Simulation summary

crystal, case, theory, remark, log10(k/s⁻¹) from the adsorbed state at 250 °C
"OH-terminated wz-CoO(0001), 5.7 bridge-bonded OH per nm², a model for cobalt's native oxide", "reaction Hf(OiPr)4 → Hf(OiPr)3* + OiPr* (Hf(OiPr)4 = tetraisopropoxohafnium), 1.40 nm² cell, gas at 10 Pa", transition-state theory on optB88-vdW//r²SCAN+rVV10, r2SCAN+rVV10 missed its lab check on sticking probabilities; includes a rearrangement of the surface; the saddle may be that of another motion; this method nearly closes the oxide's gap; with estimated vibrations, 5.1
a-HfO₂ (6.7 OH/nm²), "reaction O-H* + HfCp2Me2 → O-Hf(C5H5)Me2* + CpH (HfCp2Me2 = bis(cyclopentadienyl)dimethylhafnium) at a full inhibitor layer of (dimethylamino)trimethylsilane (bound by SiMe3(NMe2) + H* → SiC3H9* + C2H7N; 2.5 per nm²), less one molecule per cell,, 1.19 nm² cell, gas at 10 Pa", transition-state theory on optB88-vdW//r²SCAN+rVV10, "not checked against measurements; from a constrained structure, not a true saddle; one patch of a glass that a learned potential made; with estimated vibrations", -11.1